Calculated properties

gas-phase reaction InMe2Cl → InMe2 + Cl by PBE0-D3(BJ) -> In-L bond length in the reactant (L = leaving ligand, bound through Cl) 2.374 Å, total Mayer-Wiberg bond order to the leaving ligand 0.84, reciprocal of the compliance constant of the bond that breaks 171 N/m, Σq_Bader over the atoms of the leaving ligand, reactant state -0.66 e, non-ZPE-corrected dissociation energy to fragments in their unrelaxed geometries 440 kJ/mol
gas-phase reaction InCl2(NEtMe) → InCl(NEtMe) + Cl by PBE0-D3(BJ) -> In-L bond length in the reactant (L = leaving ligand, bound through Cl) 2.322 Å, total Mayer-Wiberg bond order to the leaving ligand 0.88, reciprocal of the compliance constant of the bond that breaks 207 N/m, Σq_Bader over the atoms of the leaving ligand, reactant state -0.59 e, non-ZPE-corrected dissociation energy to fragments in their unrelaxed geometries 389 kJ/mol